First-principles data

| Compound | Symmetry | Functional | Calculated band gap Eg [eV] |
|---|---|---|---|
| Rb2SrBr4 | Cmce | DD-r2SCANH with spin-orbit coupling | 7.2 |
| monoclinic Cu2SiSe3 | Cc, No. 9 | DFT-HSE06 | 1.4 |